Simulation summary

CH₂C(O)CHCHCHCHCH* → CH₂C(O)CHCHCH* + C₂H₂* on Mo(110) by rev-vdW-DF2 (remark: this method missed its lab check) → E_TS − E_IS, with the adsorbed reactant as initial state 0.78 eV
gas-phase dissociative electron attachment e⁻ + GaMe2(OAc) → GaMe2⁻ + OAc by ωB97M-V//ωB97X-D3(BJ) (remark: not checked against measurements) → thermochemical reaction threshold ΔE(0 K) 4.09 eV
MoSi₂(101̄1) surface reaction SiF₂I₂* → SiFI₂* + F* (hexagonal crystal structure, Si-terminated slab) by harmonic transition-state theory on r2SCAN+rVV10//rev-vdW-DF2 (remark: the same calculation in rev-vdW-DF2 missed its lab check on barriers) → log10(k_1/s⁻¹), forward step, T = 200 °C 3.1, log10(k_1/s⁻¹), forward step, T = 300 °C 4.7, log10(k_1/s⁻¹), forward step, T = 400 °C 5.9, log10 of the reactive sticking coefficient at 300 °C -7.8
β-Si₃N₄ (No. 176), nitrogen-site carbon, at the N site with 3 Si neighbors (average distance 1.73 Å), spin moment 1 μB in the 0 charge state and 0 μB in the -1 charge state, with the -1 charge state in a metastable structure by DFT-r2SCAN (remark: such values missed their lab check) → PL band width W(0 K) for electron capture by the 0 state 0.64 eV, luminescence band width at 0 K for capture of a hole by the defect with charge -1 0.61 eV